ordered Ga₀.₂₅Al₀.₇₅As (No. 215) by PBEsol -> ΔHf -0.40 eV per atom
ordered Mo₀.₅W₀.₅Si₂ (No. 65) by r2SCAN -> ΔHf -0.39 eV per atom
AgAuI₂ (No. 140) by PBEsol -> ΔHf 0.09 eV per atom
MgCu₂S₂ (No. 139) by PBEsol -> ΔHf -0.44 eV per atom
Ti₂ZrC₃ (No. 139) by LDA -> ΔHf -0.85 eV per atom
MoTaC₂ (No. 164) by PW91 (remark: doubtful: it includes the strain energy of another functional's geometry) -> ΔHf -0.12 eV per atom
ordered K₀.₅Na₁.₅O (No. 224) by SCAN -> ΔHf -1.28 eV per atom
ordered Ba₀.₂₅Ca₀.₇₅S (No. 221) by AM05 -> ΔHf -2.11 eV per atom